First-principles data

Crystal  System  Functional  Remark  Transition state energy E_TS (referenced to the free gas and pristine glass) [eV]  Barrier to reaction from the molecule's energetically most favourable state beside the bond [eV]
low-density SiO2 glass  reaction Si-O + HCl → Si-Cl + H-O of one molecule with one Si-O bond, for one representative 1.63 Å Si–O bond, attacked Si coordinated by 4 O, leaving O by 2 Si, Si–O–Si angle 127°  r²SCAN+rVV10  barely checked against measurements; the glass is a bond-switching model; probably about 0.2 eV too low, to judge by coupled cluster on molecules  1.64  2.05